Calculated properties

| Formula | Case | Method | Remark | Result |
|---|---|---|---|---|
| the second transition state in the aqueous oxidation of the Si-H bond of Si(OSiH3)3-H (a cluster model of silicon's native oxide) by H2O2 with HF | 3 further explicit waters, etchant at 1 mol/L, its parts already together, multistep oxidation; at this point: H-O forms, Si-H breaks, O-O breaks and H transfer | ωB97M-V/SMD//B3LYP-D4 | - | Wiberg bond index of the Si–H bond to the leaving group 0.52; central Si atomic charge (IAO) 1.70 e; intrinsic atomic orbital (IAO) charge of the departing hydrogen -0.17 e |
| the first transition state in the aqueous oxidation of the Si-H bond of Si(SiH3)(PH2)(OH)-H (a cluster model of silicon with phosphorus) by H2O2 | 3 further explicit waters, etchant at 1 mol/L, multistep oxidation; at this point: Si-O forms and H transfer | ωB97M-V/SMD//B3LYP-D4 | - | Wiberg bond index of the Si–H bond to the leaving group 0.80; central Si atomic charge (IAO) 0.87 e; intrinsic atomic orbital (IAO) charge of the departing hydrogen -0.26 e; Wiberg index for the partially formed Si-O bond 0.32 |
| second transition state in the aqueous oxidation of the Si-H bond of Si(AsH2)(SiH3)(OH)-H (a cluster model of silicon with arsenic) by H2O2 | 3 further explicit waters, etchant at 1 mol/L, multistep oxidation; at this point: H-O forms, Si-H breaks, O-O breaks and H transfer | ωB97M-V/SMD//B3LYP-D4 | - | Wiberg bond index of the Si–H bond to the leaving group 0.58; central Si atomic charge (IAO) 0.95 e; intrinsic atomic orbital (IAO) charge of the departing hydrogen -0.19 e |
| the first transition state in the aqueous cleavage of the Si-H bond of Si(GeH3)(OH)2-H (a cluster model of SiGe) by OH⁻ | 3 further explicit waters, etchant at 1 mol/L, associative path; at this point: Si-O forms | ωB97M-V/SMD//B3LYP-D4 | - | Wiberg bond index of the Si–H bond to the leaving group 0.82; central Si atomic charge (IAO) 1.26 e; intrinsic atomic orbital (IAO) charge of the departing hydrogen -0.25 e; Wiberg index for the partially formed Si-O bond 0.19 |
| the first transition state in the aqueous oxidation of the Si-H bond of Si(SiH3)(OH)2-H (a cluster model of silicon) by HO2⁻ | 3 further explicit waters, etchant at 1 mol/L, multistep oxidation; at this point: Si-O forms | ωB97M-V/SMD//B3LYP-D4 | - | Wiberg bond index of the Si–H bond to the leaving group 0.81; central Si atomic charge (IAO) 1.23 e; intrinsic atomic orbital (IAO) charge of the departing hydrogen -0.26 e; Wiberg index for the partially formed Si-O bond 0.22 |
| the second transition state in the aqueous cleavage of the Si-H bond of Si(BH3⁻)(SiH3)(OH)-H (a cluster model of silicon with boron) by HF | 3 further explicit waters, etchant at 1 mol/L, associative path; at this point: Si-H breaks and 3 H transfers | ωB97M-V/SMD//B3LYP-D4 | - | Wiberg bond index of the Si–H bond to the leaving group 0.57; central Si atomic charge (IAO) 0.98 e; intrinsic atomic orbital (IAO) charge of the departing hydrogen -0.33 e |
| intermediate in the aqueous cleavage of the Si-H bond of Si(OH)3-H by water | 3 further explicit waters, in pure water, associative path; at this point: adduct | ωB97M-V/SMD//B3LYP-D4 | - | Wiberg bond index of the Si–H bond to the leaving group 0.75; central Si atomic charge (IAO) 1.63 e; intrinsic atomic orbital (IAO) charge of the departing hydrogen -0.32 e |
| first transition state in the aqueous cleavage of the Si-H bond of SiH(GeH3)2-H (a cluster model of SiGe) by HF2⁻ | 3 further explicit waters, etchant at 1 mol/L, associative path; at this point: Si-F forms | ωB97M-V/SMD//B3LYP-D4 | - | Wiberg bond index of the Si–H bond to the leaving group 0.93; central Si atomic charge (IAO) 0.50 e; intrinsic atomic orbital (IAO) charge of the departing hydrogen -0.15 e; Wiberg index for the partially formed Si-F bond 0.21 |
| the second transition state in the aqueous oxidation of the Si-H bond of Si(GeH3)(SiH3)2-H (a cluster model of SiGe) by HO2⁻ | 3 further explicit waters, etchant at 1 mol/L, multistep oxidation; at this point: H-O forms, Si-H breaks and O-O breaks | ωB97M-V/SMD//B3LYP-D4 | probably too high, as this functional overestimates saddles with a long O-O bond | Wiberg bond index of the Si–H bond to the leaving group 0.59; central Si atomic charge (IAO) 0.44 e; intrinsic atomic orbital (IAO) charge of the departing hydrogen -0.07 e |
| second transition state in the aqueous cleavage of the Si-H bond of Si(OSiH3)3-H (a cluster model of silicon's native oxide) by F⁻ | 3 further explicit waters, etchant at 1 mol/L, associative path; at this point: Si-O forms, Si-H breaks and 2 H transfers | ωB97M-V/SMD//B3LYP-D4 | - | Wiberg bond index of the Si–H bond to the leaving group 0.09; central Si atomic charge (IAO) 1.95 e; intrinsic atomic orbital (IAO) charge of the departing hydrogen -0.36 e |
| second intermediate in the aqueous oxidation of the Si-H bond of SiH2F-H by H2O2 | 3 further explicit waters, etchant at 1 mol/L, multistep oxidation; at this point: adduct | ωB97M-V/SMD//B3LYP-D4 | - | Wiberg bond index of the Si–H bond to the leaving group 0.88; central Si atomic charge (IAO) 1.07 e; intrinsic atomic orbital (IAO) charge of the departing hydrogen -0.22 e; WBI of the newly formed Si–O bond 0.39 |
| second transition state in the aqueous oxidation of the Si-H bond of Si(OH)F2-H by H2O2 | 3 further explicit waters, etchant at 1 mol/L, multistep oxidation; at this point: H-O forms, Si-H breaks, O-O breaks and H transfer | ωB97M-V/SMD//B3LYP-D4 | - | Wiberg bond index of the Si–H bond to the leaving group 0.59; central Si atomic charge (IAO) 1.80 e; intrinsic atomic orbital (IAO) charge of the departing hydrogen -0.15 e |
| the first transition state in the aqueous cleavage of the Si-H bond of Si(OSiH3)3-H (a cluster model of silicon's native oxide) by NH3 | 3 further explicit waters, etchant at 1 mol/L, associative path; at this point: Si-N forms and Si-O forms | ωB97M-V/SMD//B3LYP-D4 | - | Wiberg bond index of the Si–H bond to the leaving group 0.82; central Si atomic charge (IAO) 1.59 e; intrinsic atomic orbital (IAO) charge of the departing hydrogen -0.23 e |
| intermediate in the aqueous cleavage of the Si-H bond of SiH(SiH3)2-H (a cluster model of silicon) by HO2⁻ (keeping its O-O bond) | 3 further explicit waters, etchant at 1 mol/L, associative path; at this point: adduct | ωB97M-V/SMD//B3LYP-D4 | - | Wiberg bond index of the Si–H bond to the leaving group 0.90; central Si atomic charge (IAO) 0.36 e; intrinsic atomic orbital (IAO) charge of the departing hydrogen -0.17 e; WBI of the newly formed Si–O bond 0.30 |
| the third transition state in the aqueous cleavage of the Si-H bond of Si(OSiH3)3-H (a cluster model of silicon's native oxide) by H2F3⁻ | 3 further explicit waters, etchant at 1 mol/L, associative path; at this point: Si-H breaks and 3 H transfers | ωB97M-V/SMD//B3LYP-D4 | - | Wiberg bond index of the Si–H bond to the leaving group 0.31; central Si atomic charge (IAO) 1.81 e; intrinsic atomic orbital (IAO) charge of the departing hydrogen -0.24 e |
| Si(GeH3)F2-H with aqueous solvation | reactant, before attack at the bond written as a dash | ωB97M-V/SMD//B3LYP-D4 | - | Wiberg bond index of the Si–H bond to the leaving group 0.88; central Si atomic charge (IAO) 1.38 e; intrinsic atomic orbital (IAO) charge of the departing hydrogen -0.18 e; highest occupied MO energy -10.286 eV; LUMO energy (may be a diffuse state) 1.073 eV |
| second transition state in the aqueous cleavage of the Si-H bond of SiH(SiH3)2-H (a cluster model of silicon) by HF2⁻ | 1 further explicit water, etchant at 1 mol/L, associative path; at this point: Si-F forms, Si-H breaks and H transfer | ωB97M-V/SMD//B3LYP-D4 | - | Wiberg bond index of the Si–H bond to the leaving group 0.72; central Si atomic charge (IAO) 0.50 e; intrinsic atomic orbital (IAO) charge of the departing hydrogen -0.31 e |
| the fourth intermediate in the aqueous oxidation of the Si-H bond of Si(NH2)3-H (a cluster model of hydrogen-rich nitride or polysilazane) by H2O2 | 3 further explicit waters, etchant at 1 mol/L, multistep oxidation; at this point: adduct | ωB97M-V/SMD//B3LYP-D4 | - | Wiberg bond index of the Si–H bond to the leaving group 0.76; central Si atomic charge (IAO) 1.50 e; intrinsic atomic orbital (IAO) charge of the departing hydrogen -0.28 e |